With DFT-LDA, we obtain for TlSe-type InGaSe2 (I4/mcm) (-1.5% biaxial strain in the (110) plane) a strain energy Es of 2.774 meV atom⁻¹ and a mean in-plane stress (negative in compression) of -1.281 GPa. With GGA-PBEsol, we obtain for a two-dimensional structure of ordered Hg0.5Zn0.5Br2 an average nearest-neighbor distance of 2.647 Å, a separation of the outermost nuclei along the surface normal of 3.100 Å, a length of lattice vector a of 3.857 Å, a lattice parameter b of 6.783 Å and an average nearest-neighbor distance at the 6-coordinate Hg site of 2.797 Å. With GGA-PBE, we obtain for Hg4Cr2As3I3 (Pm) (no spin) (remark: doubtful: it includes the strain energy of another functional's geometry) a ΔE vs. ferromagnetic start of 1421 meV per Cr atom. With GFN1-xTB (tight binding), we obtain for orthorhombic ordered Hf0.25Zr0.25Ti0.5Se2 (C222) ((010) plane strained biaxially by -0.75%) a V/N of 24.0 Å^3/atom.